Simulation summary

formula & theory & remark & κ$_{ph}$ at room temperature [W/(m·K)] \\
\hline
a-Fe-B-P (25 at.% B and 8 at.% P, balance Fe) & r2SCAN & a learned potential made the glass; this method failed its lab check & 0.81 \\